(100)-oriented θ-Al2O3 surface, 11.6 Å thick film
functional: r²SCAN
surface energy per unit area: 0.80 J/m²
expt.: Al2O3 (phase not stated): mean surface energy 0.905 J/m² (polycrystal)

(11-20)-oriented rhombohedral BiLi2NbO6 surface (space group R-3, rhombohedral), 7.8 Å thick film
functional: vdW-DF-cx
remark: doubtful: it includes the strain energy of another functional's geometry
surface energy per unit area: 1.23 J/m²